Relaxed structures from a DFT study of Li on Al's site next to Y on Al's site in AlN (P63mc)

They can include metastable forms and reference structures, such as a clean host or a free molecule. Learned potentials proposed many of the starting structures, and made any amorphous part.

A periodic cell (Al148LiN150Y, charge -1, net moment 1 μB), relaxed in HSE06:
300
Lattice="15.5237 0 0 -7.7618 13.4439 0 0 0 14.9044" pbc="T T T"
Al 1.556 4.482 0
Al 4.653 4.482 0
Al 0 7.166 -0.001
Al 3.104 7.169 0
Al 6.209 7.166 -0.001
Al -6.202 12.551 -0.001
Al -3.113 12.551 -0.001
N 9.067 1.934 1.807
N 12.665 1.934 1.807
N 0.064 1.8 1.894
N 3.104 1.796 1.897
N 6.144 1.8 1.894
N -1.517 4.528 1.896
N 1.56 4.482 1.898
N 4.648 4.482 1.898
N 7.726 4.528 1.896
N 10.866 4.475 1.892
N -3.106 7.173 1.899
N -0.003 7.153 1.899
N 3.104 7.15 1.9
N 6.212 7.153 1.899
N 9.314 7.173 1.899
N 1.515 9.765 1.895
N 4.693 9.765 1.895
N -4.657 9.86 1.898
N -1.558 9.856 1.901
N 7.767 9.856 1.901
N 3.104 12.133 1.926
N -6.2 12.549 1.902
N -3.115 12.549 1.902
N -0.008 12.553 1.909
N 6.217 12.553 1.909
Y 10.866 0.828 2.198
Al 1.576 0.894 2.49
Al 4.633 0.894 2.49
Al 7.683 0.916 2.477
Al 14.049 0.916 2.477
Al 0.01 3.59 2.478
Al 3.104 3.584 2.483
Al 6.199 3.59 2.478
Al 9.265 3.635 2.475
Al 12.467 3.635 2.475
Al -1.549 6.288 2.49
Al 1.552 6.269 2.483
Al 4.657 6.269 2.483
Al 7.757 6.288 2.49
Al 10.866 6.273 2.478
Al -0.026 8.925 2.486
Al 3.104 8.942 2.476
Al 6.235 8.925 2.486
Al -3.11 8.964 2.482
Al 9.319 8.964 2.482
Al 1.461 11.52 2.483
Al 4.748 11.52 2.483
Al -4.657 11.647 2.486
Al -1.565 11.651 2.481
Al 7.774 11.651 2.481
N 1.557 0.894 4.389
N 4.652 0.894 4.389
N 7.752 0.898 4.38
N 13.981 0.898 4.38
N 0.001 3.585 4.382
N 3.104 3.583 4.384
N 6.208 3.585 4.382
N 9.31 3.587 4.378
N 12.422 3.587 4.378
N -1.555 6.275 4.389
N 1.55 6.271 4.384
N 4.658 6.271 4.384
N 7.764 6.275 4.389
N 10.866 6.272 4.379
N -3.108 8.961 4.382
N -0.009 8.954 4.388
N 3.104 8.957 4.382
N 6.218 8.954 4.388
N 9.317 8.961 4.382
N -4.657 11.648 4.385
N -1.558 11.649 4.382
N 1.539 11.636 4.382
N 4.67 11.636 4.382
N 7.766 11.649 4.383
N 10.866 0.88 4.47
Al 0.004 1.793 4.972
Al 3.104 1.793 4.975
Al 6.205 1.793 4.972
Al 9.312 1.789 4.977
Al 12.42 1.789 4.977
Al -1.552 4.48 4.97
Al 1.552 4.48 4.967
Al 4.656 4.48 4.967
Al 7.76 4.48 4.97
Al 10.866 4.476 4.964
Al -3.107 7.169 4.968
Al -0.002 7.165 4.974
Al 3.104 7.166 4.966
Al 6.21 7.165 4.974
Al 9.316 7.169 4.968
Al 1.549 9.844 4.973
Al 4.66 9.844 4.973
Al -4.657 9.857 4.97
Al -1.556 9.857 4.969
Al 7.765 9.857 4.969
Al -6.208 12.545 4.97
Al -3.107 12.545 4.971
Al -0.005 12.55 4.967
Al 3.104 12.527 4.984
Al 6.214 12.55 4.967
N 0.002 1.792 6.868
N 3.104 1.793 6.87
N 6.207 1.792 6.868
N 9.305 1.796 6.876
N 12.428 1.796 6.876
N -1.552 4.481 6.868
N 1.553 4.481 6.864
N 4.656 4.481 6.864
N 7.761 4.481 6.868
N 10.866 4.479 6.866
N -3.106 7.171 6.865
N 0 7.168 6.869
N 3.104 7.168 6.864
N 6.209 7.168 6.869
N 9.315 7.171 6.865
N -4.657 9.858 6.867
N -1.554 9.858 6.865
N 1.55 9.855 6.868
N 4.658 9.855 6.868
N 7.763 9.858 6.865
N -6.209 12.546 6.867
N -3.106 12.546 6.867
N 0.001 12.547 6.867
N 3.104 12.529 6.876
N 6.208 12.547 6.867
Al 10.866 0.89 7.441
Al 1.552 0.895 7.453
Al 4.656 0.895 7.453
Al 7.761 0.896 7.46
Al 13.971 0.896 7.46
Al 0.001 3.585 7.451
Al 3.104 3.586 7.453
Al 6.208 3.585 7.451
Al 9.313 3.582 7.458
Al 12.42 3.582 7.458
Al -1.554 6.274 7.452
Al 1.553 6.273 7.453
Al 4.656 6.273 7.453
Al 7.762 6.274 7.452
Al 10.866 6.273 7.45
Al -3.105 8.963 7.454
Al -0.002 8.962 7.454
Al 3.104 8.96 7.454
Al 6.211 8.962 7.454
Al 9.314 8.963 7.454
Al 1.553 11.648 7.465
Al 4.656 11.648 7.465
Al -4.657 11.65 7.455
Al -1.552 11.651 7.453
Al 7.76 11.651 7.453
N 1.553 0.895 9.347
N 4.656 0.895 9.347
N 10.866 0.893 9.347
N 0.002 3.587 9.345
N 3.104 3.586 9.348
N 6.206 3.587 9.345
N -1.553 6.277 9.346
N 1.553 6.274 9.348
N 4.656 6.274 9.348
N 7.762 6.277 9.346
N 10.866 6.278 9.345
N -0.001 8.964 9.348
N 3.104 8.961 9.345
N 6.21 8.964 9.348
N -4.657 11.651 9.35
N -1.553 11.651 9.346
N 7.762 11.651 9.346
N 7.762 0.897 9.355
N 13.97 0.897 9.355
N 9.313 3.584 9.355
N 12.419 3.584 9.355
N -3.105 8.965 9.35
N 9.314 8.965 9.35
N 1.556 11.653 9.358
N 4.653 11.653 9.358
Al 0 1.794 9.934
Al 3.104 1.793 9.934
Al 6.208 1.794 9.934
Al -1.55 4.483 9.931
Al 1.552 4.483 9.937
Al 4.656 4.483 9.937
Al 7.758 4.483 9.931
Al 10.866 4.485 9.932
Al -3.105 7.172 9.936
Al 0.001 7.173 9.935
Al 3.104 7.173 9.939
Al 6.208 7.173 9.935
Al 9.314 7.172 9.936
Al -4.657 9.86 9.939
Al -1.551 9.861 9.94
Al 1.554 9.861 9.943
Al 4.654 9.861 9.943
Al 7.76 9.861 9.94
Al -6.212 12.547 9.938
Al -3.103 12.547 9.938
Al 0.001 12.545 9.941
Al 6.207 12.545 9.941
Al 9.322 1.787 9.952
Al 12.41 1.787 9.952
Al 3.104 12.555 9.976
N 0.008 1.799 11.825
N 3.104 1.795 11.828
N 6.201 1.799 11.825
N -1.543 4.49 11.821
N 1.554 4.483 11.832
N 4.655 4.483 11.832
N 7.752 4.49 11.821
N 10.866 4.494 11.821
N -3.105 7.175 11.831
N 0.002 7.171 11.827
N 3.104 7.168 11.833
N 6.207 7.171 11.827
N 9.313 7.175 11.831
N -4.657 9.86 11.835
N -1.553 9.861 11.835
N 1.554 9.852 11.826
N 4.654 9.852 11.826
N 7.761 9.861 11.835
N -6.209 12.548 11.831
N -3.106 12.548 11.831
N -0.007 12.548 11.823
N 6.216 12.548 11.823
N 9.316 1.796 11.852
N 12.417 1.796 11.852
N 3.104 12.562 11.878
Al 1.554 0.897 12.417
Al 4.655 0.897 12.417
Al 7.752 0.89 12.408
Al 13.98 0.89 12.408
Al 0.001 3.587 12.418
Al 3.104 3.586 12.418
Al 6.208 3.587 12.418
Al 9.31 3.602 12.404
Al 12.422 3.602 12.404
Al -1.549 6.279 12.416
Al 1.552 6.277 12.42
Al 4.656 6.277 12.42
Al 7.758 6.279 12.416
Al 10.866 6.281 12.421
Al -3.103 8.967 12.423
Al 0.004 8.966 12.426
Al 3.104 8.966 12.426
Al 6.205 8.966 12.426
Al 9.312 8.967 12.423
Al -4.657 11.654 12.422
Al -1.549 11.655 12.431
Al 7.758 11.655 12.431
Al 10.866 0.906 12.529
Al 1.545 11.646 12.465
Al 4.664 11.646 12.465
N 1.564 0.898 14.311
N 4.645 0.898 14.311
N 7.724 0.894 14.291
N 14.009 0.894 14.291
N 0.005 3.589 14.317
N 3.104 3.585 14.316
N 6.203 3.589 14.317
N 9.29 3.652 14.285
N 12.442 3.652 14.285
N -1.55 6.286 14.31
N 1.552 6.269 14.318
N 4.656 6.269 14.318
N 7.759 6.286 14.31
N 10.866 6.288 14.318
N -0.017 8.935 14.315
N 3.104 8.949 14.321
N 6.225 8.935 14.315
N -3.107 8.966 14.319
N 9.316 8.966 14.319
N 1.431 11.577 14.302
N 4.777 11.577 14.302
N -4.657 11.653 14.318
N -1.581 11.655 14.326
N 7.79 11.655 14.326
N 10.866 1.05 14.425
Li 3.104 12.5 14.682
Al 9.244 1.858 14.836
Al 12.488 1.858 14.836
Al 0.015 1.793 14.9
Al 3.104 1.795 14.903
Al 6.193 1.793 14.9
Al -1.538 4.505 14.902
Al 7.747 4.505 14.902
Al 10.866 4.487 14.887
Al -3.102 7.175 14.9
Al 9.311 7.175 14.9
Al -4.657 9.862 14.901
Al -1.547 9.862 14.898
Al 1.541 9.857 14.892
Al 4.667 9.857 14.892
Al 7.756 9.862 14.898
Al 0.006 12.539 14.892
Al 6.203 12.539 14.892

A periodic cell (Al148LiN150Y, charge -2), relaxed in HSE06:
300
Lattice="15.5237 0 0 -7.7618 13.4439 0 0 0 14.9044" pbc="T T T"
Al 3.104 1.794 0.001
Al -1.538 4.503 0
Al 1.556 4.484 0.003
Al 4.653 4.484 0.003
Al 7.747 4.503 0
Al 0.001 7.171 0.003
Al 3.104 7.179 0.003
Al 6.207 7.171 0.003
Al -4.657 9.862 -0.001
Al -6.204 12.55 0.003
Al -3.111 12.55 0.003
N 9.032 1.944 1.799
N 12.7 1.944 1.799
N 0.074 1.8 1.896
N 3.104 1.796 1.899
N 6.134 1.8 1.896
N -1.512 4.536 1.898
N 1.561 4.486 1.9
N 4.647 4.486 1.9
N 7.721 4.536 1.898
N 10.866 4.47 1.894
N -3.107 7.171 1.901
N -0.002 7.161 1.902
N 3.104 7.159 1.902
N 6.21 7.161 1.902
N 9.315 7.171 1.901
N 1.515 9.783 1.901
N 4.693 9.783 1.901
N -4.658 9.858 1.899
N -1.561 9.855 1.902
N 7.77 9.855 1.902
N -6.2 12.546 1.905
N -3.115 12.546 1.905
N -0.011 12.552 1.908
N 6.22 12.552 1.908
N 3.104 12.242 1.981
Y 10.866 0.859 2.23
Al 1.577 0.891 2.491
Al 4.631 0.891 2.491
Al 7.68 0.909 2.473
Al 14.053 0.909 2.473
Al 0.011 3.589 2.477
Al 3.104 3.585 2.484
Al 6.198 3.589 2.477
Al 9.257 3.631 2.472
Al 12.476 3.631 2.472
Al -1.545 6.293 2.492
Al 1.553 6.276 2.483
Al 4.655 6.276 2.483
Al 7.754 6.293 2.492
Al 10.866 6.268 2.478
Al -0.016 8.941 2.487
Al 6.224 8.941 2.487
Al -3.108 8.963 2.483
Al 3.104 8.964 2.473
Al 9.317 8.963 2.483
Al -4.658 11.646 2.487
Al 1.532 11.57 2.477
Al 4.676 11.57 2.477
Al -1.554 11.651 2.48
Al 7.763 11.651 2.48
N 1.559 0.893 4.391
N 4.649 0.893 4.391
N 7.749 0.896 4.382
N 13.984 0.896 4.382
N 0.002 3.585 4.383
N 3.104 3.583 4.385
N 6.207 3.585 4.383
N 9.307 3.59 4.379
N 12.425 3.59 4.379
N -1.555 6.275 4.391
N 1.55 6.271 4.385
N 4.658 6.271 4.385
N 7.764 6.275 4.391
N 10.866 6.27 4.381
N -0.013 8.949 4.39
N 6.222 8.949 4.39
N -3.109 8.959 4.383
N 3.104 8.957 4.385
N 9.318 8.959 4.384
N -4.658 11.646 4.387
N -1.564 11.647 4.384
N 1.518 11.623 4.405
N 4.69 11.623 4.405
N 7.772 11.647 4.384
N 10.866 0.901 4.511
Al 3.104 12.522 4.931
Al 0.003 1.791 4.97
Al 3.104 1.793 4.976
Al 6.205 1.791 4.97
Al 9.308 1.79 4.983
Al 12.424 1.79 4.983
Al -1.551 4.48 4.97
Al 1.552 4.481 4.967
Al 4.656 4.481 4.967
Al 7.76 4.48 4.97
Al 10.866 4.473 4.962
Al -3.107 7.168 4.968
Al -0.002 7.166 4.973
Al 3.104 7.17 4.964
Al 6.21 7.166 4.973
Al 9.316 7.168 4.968
Al 1.545 9.847 4.971
Al 4.664 9.847 4.971
Al -4.658 9.856 4.97
Al -1.555 9.856 4.967
Al 7.764 9.857 4.967
Al -6.208 12.544 4.97
Al -3.107 12.544 4.97
Al -0.004 12.543 4.966
Al 6.213 12.543 4.966
N 0.005 1.793 6.868
N 3.104 1.793 6.871
N 6.204 1.793 6.868
N 9.297 1.8 6.881
N 12.435 1.8 6.881
N -1.551 4.482 6.869
N 1.553 4.48 6.865
N 4.656 4.48 6.865
N 7.76 4.482 6.869
N 10.866 4.478 6.866
N -3.107 7.17 6.867
N -0.001 7.166 6.87
N 3.104 7.164 6.863
N 6.209 7.166 6.87
N 9.315 7.17 6.867
N 1.549 9.847 6.87
N 4.66 9.847 6.87
N -4.658 9.857 6.868
N -1.556 9.856 6.866
N 7.765 9.856 6.866
N -6.207 12.546 6.868
N -3.108 12.546 6.868
N -0.006 12.549 6.87
N 3.104 12.526 6.857
N 6.215 12.549 6.87
Al 10.866 0.884 7.418
Al 1.556 11.648 7.445
Al 4.652 11.648 7.445
Al 1.553 0.894 7.453
Al 4.656 0.894 7.453
Al 7.759 0.895 7.459
Al 13.974 0.895 7.459
Al 0.001 3.584 7.452
Al 3.104 3.586 7.454
Al 6.208 3.584 7.451
Al 9.312 3.582 7.46
Al 12.42 3.582 7.46
Al -1.553 6.273 7.453
Al 1.553 6.273 7.453
Al 4.655 6.273 7.453
Al 7.762 6.273 7.453
Al 10.866 6.271 7.451
Al -3.105 8.962 7.455
Al -0.002 8.961 7.453
Al 3.104 8.959 7.45
Al 6.21 8.961 7.453
Al 9.314 8.962 7.455
Al -4.658 11.65 7.456
Al -1.552 11.65 7.451
Al 7.761 11.65 7.451
N 1.553 0.895 9.348
N 4.655 0.895 9.348
N 10.866 0.894 9.331
N 0.003 3.587 9.345
N 3.104 3.586 9.35
N 6.206 3.587 9.345
N -1.553 6.276 9.348
N 1.553 6.274 9.349
N 4.656 6.274 9.349
N 7.762 6.276 9.348
N 10.866 6.277 9.346
N -0.004 8.962 9.346
N 3.104 8.958 9.34
N 6.212 8.962 9.346
N -1.556 11.649 9.344
N 7.765 11.649 9.344
N 1.555 11.652 9.342
N 4.654 11.652 9.342
N 7.76 0.899 9.353
N 13.972 0.899 9.353
N 9.313 3.585 9.356
N 12.419 3.585 9.356
N -3.106 8.963 9.352
N 9.314 8.963 9.352
N -4.658 11.65 9.351
Al 0 1.793 9.935
Al 3.104 1.792 9.936
Al 6.209 1.793 9.935
Al 9.325 1.783 9.947
Al 12.407 1.783 9.947
Al -1.55 4.482 9.934
Al 1.552 4.483 9.939
Al 4.657 4.483 9.939
Al 7.759 4.482 9.934
Al 10.866 4.483 9.934
Al -3.105 7.171 9.938
Al 0.001 7.174 9.938
Al 3.104 7.175 9.941
Al 6.208 7.174 9.938
Al 9.314 7.171 9.938
Al -4.658 9.859 9.941
Al -1.55 9.861 9.942
Al 1.555 9.862 9.934
Al 4.653 9.862 9.934
Al 7.759 9.861 9.942
Al -6.213 12.546 9.939
Al -3.102 12.546 9.939
Al 0.003 12.544 9.933
Al 6.206 12.544 9.933
Al 3.104 12.554 9.96
N 0.009 1.799 11.824
N 3.104 1.795 11.83
N 6.2 1.799 11.824
N 9.317 1.792 11.846
N 12.415 1.792 11.847
N -1.543 4.489 11.822
N 1.554 4.484 11.834
N 4.655 4.484 11.834
N 7.752 4.489 11.822
N 10.866 4.493 11.822
N -3.105 7.174 11.833
N 0.002 7.172 11.829
N 3.104 7.169 11.834
N 6.207 7.172 11.829
N 9.313 7.174 11.833
N 1.555 9.85 11.813
N 4.653 9.85 11.814
N -4.658 9.86 11.837
N -1.552 9.861 11.836
N 7.761 9.861 11.836
N -6.209 12.547 11.832
N -3.106 12.547 11.832
N -0.01 12.549 11.809
N 6.219 12.549 11.809
N 3.104 12.561 11.853
Al 1.553 0.896 12.419
Al 4.656 0.896 12.419
Al 7.754 0.886 12.405
Al 13.978 0.886 12.405
Al 0 3.586 12.421
Al 3.104 3.586 12.421
Al 6.208 3.586 12.421
Al 9.311 3.595 12.406
Al 12.421 3.595 12.406
Al -1.548 6.279 12.42
Al 1.553 6.279 12.424
Al 4.656 6.279 12.424
Al 7.757 6.279 12.42
Al 10.866 6.278 12.424
Al -3.101 8.967 12.426
Al 0.01 8.971 12.429
Al 3.104 8.973 12.426
Al 6.199 8.971 12.429
Al 9.31 8.967 12.426
Al -4.658 11.654 12.425
Al -1.543 11.656 12.433
Al 7.752 11.656 12.433
Al 10.866 0.89 12.539
Al 1.548 11.649 12.46
Al 4.66 11.649 12.46
N 1.565 0.898 14.313
N 4.644 0.898 14.313
N 7.72 0.892 14.284
N 14.012 0.892 14.284
N 0.007 3.589 14.319
N 3.104 3.586 14.318
N 6.202 3.589 14.319
N 9.288 3.652 14.284
N 12.444 3.652 14.284
N -1.548 6.286 14.312
N 1.554 6.271 14.32
N 4.655 6.271 14.32
N 7.757 6.286 14.312
N 10.866 6.285 14.321
N -0.015 8.936 14.317
N 6.224 8.936 14.317
N -3.107 8.965 14.321
N 3.104 8.955 14.32
N 9.316 8.965 14.321
N 1.418 11.573 14.273
N 4.79 11.573 14.273
N -4.658 11.652 14.32
N -1.585 11.655 14.325
N 7.793 11.655 14.326
N 10.866 1.058 14.418
Al 9.246 1.85 14.841
Al 12.487 1.85 14.841
Al 0.012 1.79 14.903
Al 6.197 1.79 14.903
Al 10.866 4.479 14.887
Al -3.101 7.174 14.903
Al 9.31 7.174 14.903
Al -1.544 9.864 14.9
Al 1.544 9.876 14.9
Al 4.665 9.876 14.9
Al 7.752 9.864 14.9
Li 3.104 12.435 14.864
Al 0.017 12.534 14.894
Al 6.192 12.534 14.894

A periodic cell (Al148LiN150Y, charge -1, net moment 1 μB), relaxed in DD-r2SCAN (23.6% exact exchange):
300
Lattice="15.468 0 0 -7.734 13.3956 0 0 0 14.8518" pbc="T T T"
Al 3.092 1.788 -0.001
Al 1.549 4.466 0
Al 4.635 4.466 0
Al -0.001 7.14 -0.001
Al 3.092 7.143 0
Al 6.186 7.14 -0.001
Al -6.181 12.506 -0.001
Al -3.102 12.506 -0.001
N 9.032 1.928 1.8
N 12.62 1.928 1.8
N 0.063 1.793 1.888
N 3.092 1.789 1.891
N 6.121 1.793 1.888
N -1.513 4.512 1.89
N 1.554 4.466 1.891
N 4.631 4.466 1.891
N 7.697 4.512 1.89
N 10.826 4.46 1.886
N -3.095 7.147 1.892
N -0.004 7.128 1.892
N 3.092 7.125 1.893
N 6.189 7.128 1.892
N 9.28 7.147 1.892
N 1.51 9.732 1.888
N 4.675 9.732 1.888
N -4.642 9.825 1.891
N -1.553 9.821 1.894
N 7.738 9.821 1.894
N 3.092 12.077 1.922
N -6.179 12.504 1.896
N -3.104 12.504 1.896
N -0.008 12.509 1.903
N 6.192 12.509 1.903
Y 10.826 0.82 2.184
Al 1.569 0.891 2.481
Al 4.615 0.891 2.481
Al 7.655 0.914 2.469
Al 13.998 0.914 2.469
Al 0.009 3.578 2.469
Al 3.092 3.571 2.475
Al 6.175 3.578 2.469
Al 9.231 3.623 2.467
Al 12.421 3.622 2.467
Al 1.545 6.246 2.474
Al 4.639 6.246 2.474
Al -1.544 6.265 2.482
Al 7.728 6.265 2.482
Al 10.826 6.251 2.47
Al -3.099 8.932 2.473
Al -0.026 8.893 2.477
Al 3.092 8.909 2.467
Al 6.211 8.893 2.477
Al 9.284 8.932 2.473
Al 1.448 11.475 2.48
Al 4.736 11.475 2.48
Al -4.642 11.606 2.478
Al -1.562 11.61 2.472
Al 7.746 11.61 2.472
N 1.551 0.891 4.374
N 4.634 0.891 4.374
N 7.723 0.894 4.365
N 13.93 0.894 4.365
N 0 3.572 4.366
N 3.092 3.57 4.368
N 6.185 3.572 4.366
N 9.276 3.574 4.363
N 12.376 3.574 4.363
N 1.544 6.249 4.368
N 4.641 6.249 4.368
N 10.826 6.249 4.364
N -1.55 6.253 4.374
N 7.735 6.253 4.374
N -3.098 8.929 4.367
N -0.01 8.922 4.372
N 3.092 8.925 4.367
N 6.194 8.922 4.372
N 9.282 8.929 4.367
N -4.642 11.606 4.37
N -1.553 11.607 4.367
N 1.532 11.595 4.369
N 4.653 11.595 4.369
N 7.737 11.607 4.367
N 10.826 0.875 4.456
Al 1.546 4.464 4.95
Al 4.639 4.464 4.95
Al 10.826 4.46 4.947
Al 3.092 7.14 4.949
Al 0.003 1.787 4.955
Al 3.092 1.787 4.957
Al 6.181 1.787 4.955
Al 9.278 1.782 4.96
Al 12.374 1.782 4.96
Al -1.547 4.464 4.953
Al 7.732 4.464 4.953
Al -3.097 7.144 4.951
Al -0.003 7.139 4.957
Al 6.187 7.139 4.957
Al 9.282 7.144 4.951
Al -4.642 9.822 4.952
Al -1.551 9.821 4.951
Al 1.542 9.809 4.957
Al 4.642 9.809 4.957
Al 7.736 9.821 4.951
Al -6.187 12.501 4.953
Al -3.097 12.501 4.953
Al -0.006 12.505 4.951
Al 3.092 12.482 4.97
Al 6.191 12.505 4.951
N 0.001 1.785 6.844
N 3.092 1.787 6.846
N 6.184 1.785 6.844
N -1.548 4.465 6.844
N 1.546 4.465 6.84
N 4.638 4.465 6.84
N 7.732 4.465 6.844
N 10.826 4.463 6.842
N -3.096 7.145 6.841
N -0.001 7.142 6.845
N 3.092 7.142 6.84
N 6.186 7.142 6.845
N 9.281 7.145 6.841
N -4.642 9.823 6.843
N -1.55 9.823 6.841
N 1.544 9.819 6.845
N 4.641 9.819 6.845
N 7.734 9.823 6.841
N -6.188 12.501 6.843
N -3.096 12.501 6.843
N 0 12.502 6.844
N 6.185 12.502 6.844
N 9.271 1.789 6.852
N 12.382 1.789 6.852
N 3.092 12.484 6.854
Al 1.546 0.891 7.427
Al 4.639 0.891 7.427
Al 7.733 0.893 7.435
Al 10.826 0.887 7.416
Al 13.92 0.893 7.435
Al 0 3.572 7.426
Al 3.092 3.573 7.427
Al 6.185 3.572 7.426
Al 9.278 3.569 7.433
Al 12.374 3.569 7.433
Al -1.549 6.252 7.426
Al 1.546 6.25 7.427
Al 4.638 6.25 7.427
Al 7.734 6.252 7.426
Al 10.826 6.25 7.424
Al -3.095 8.931 7.428
Al -0.003 8.929 7.429
Al 3.092 8.928 7.429
Al 6.188 8.929 7.429
Al 9.28 8.931 7.428
Al -4.642 11.609 7.429
Al -1.547 11.609 7.427
Al 1.546 11.606 7.44
Al 4.638 11.606 7.44
Al 7.732 11.609 7.427
N 1.546 0.892 9.315
N 4.638 0.892 9.315
N 7.734 0.894 9.323
N 10.826 0.89 9.315
N 13.919 0.894 9.323
N 0.001 3.574 9.312
N 3.092 3.573 9.315
N 6.183 3.574 9.312
N 9.279 3.571 9.322
N 12.373 3.571 9.322
N -1.549 6.254 9.313
N 1.546 6.251 9.315
N 4.638 6.251 9.315
N 7.733 6.254 9.313
N 10.826 6.255 9.312
N -3.095 8.932 9.317
N -0.002 8.932 9.315
N 3.092 8.929 9.312
N 6.187 8.932 9.315
N 9.279 8.932 9.317
N -4.642 11.61 9.317
N -1.549 11.609 9.313
N 1.549 11.611 9.325
N 4.635 11.611 9.325
N 7.733 11.609 9.313
Al -0.001 1.787 9.9
Al 3.092 1.786 9.9
Al 6.185 1.787 9.9
Al 9.288 1.78 9.918
Al 12.365 1.78 9.918
Al -1.545 4.467 9.897
Al 1.546 4.467 9.902
Al 4.639 4.467 9.902
Al 7.73 4.467 9.897
Al 10.826 4.469 9.897
Al -3.095 7.146 9.901
Al 0 7.147 9.901
Al 3.092 7.147 9.904
Al 6.185 7.147 9.901
Al 9.279 7.146 9.901
Al -4.642 9.825 9.905
Al -1.546 9.826 9.906
Al 1.548 9.825 9.908
Al 4.637 9.825 9.908
Al 7.731 9.826 9.906
Al -6.19 12.502 9.903
Al -3.093 12.502 9.903
Al 0 12.5 9.907
Al 3.092 12.509 9.942
Al 6.184 12.5 9.907
N 0.007 1.792 11.783
N 3.092 1.789 11.787
N 6.178 1.792 11.783
N 9.282 1.789 11.812
N 12.371 1.789 11.812
N -1.539 4.474 11.779
N 1.547 4.467 11.79
N 4.637 4.467 11.79
N 7.723 4.474 11.779
N 10.826 4.478 11.779
N -3.094 7.149 11.79
N 0.001 7.145 11.786
N 3.092 7.142 11.791
N 6.184 7.145 11.786
N 9.279 7.149 11.79
N -4.642 9.825 11.793
N -1.548 9.826 11.794
N 1.548 9.816 11.784
N 4.637 9.816 11.784
N 7.733 9.826 11.794
N -6.187 12.503 11.79
N -3.096 12.503 11.79
N -0.009 12.503 11.781
N 3.092 12.516 11.836
N 6.193 12.503 11.781
Al 1.547 0.893 12.373
Al 4.637 0.893 12.373
Al 7.723 0.886 12.364
Al 13.929 0.886 12.364
Al 0 3.574 12.374
Al 3.092 3.573 12.375
Al 6.185 3.574 12.374
Al 9.276 3.589 12.361
Al 12.377 3.589 12.361
Al -1.545 6.257 12.373
Al 1.546 6.254 12.377
Al 4.639 6.254 12.377
Al 7.729 6.257 12.373
Al 10.826 6.258 12.377
Al -3.093 8.934 12.38
Al 0.003 8.933 12.382
Al 3.092 8.934 12.382
Al 6.181 8.933 12.382
Al 9.277 8.934 12.38
Al -4.642 11.612 12.379
Al -1.545 11.613 12.388
Al 1.538 11.604 12.422
Al 4.647 11.604 12.422
Al 7.729 11.613 12.388
Al 10.826 0.9 12.486
N 7.694 0.891 14.241
N 13.958 0.891 14.241
N 9.256 3.639 14.234
N 12.397 3.639 14.234
N 1.424 11.534 14.249
N 4.76 11.534 14.249
N 1.557 0.894 14.261
N 4.627 0.894 14.261
N 0.005 3.576 14.266
N 3.092 3.572 14.266
N 6.18 3.576 14.266
N 1.546 6.246 14.267
N 4.639 6.246 14.267
N -1.545 6.263 14.26
N 7.73 6.263 14.26
N 10.826 6.265 14.267
N -3.097 8.934 14.269
N -0.018 8.903 14.265
N 3.092 8.916 14.27
N 6.202 8.903 14.265
N 9.282 8.934 14.269
N -4.642 11.611 14.268
N -1.577 11.613 14.276
N 7.761 11.613 14.276
N 10.826 1.048 14.377
Li 3.092 12.451 14.634
Al 0.015 1.786 14.847
Al 6.17 1.786 14.847
Al 9.209 1.852 14.784
Al 12.444 1.852 14.784
Al -1.533 4.489 14.85
Al 7.718 4.489 14.85
Al 10.826 4.471 14.834
Al -3.092 7.149 14.848
Al 9.276 7.149 14.848
Al -4.642 9.827 14.849
Al -1.543 9.826 14.846
Al 1.535 9.823 14.838
Al 4.65 9.823 14.838
Al 7.727 9.826 14.846
Al 0.007 12.493 14.838
Al 6.177 12.493 14.838
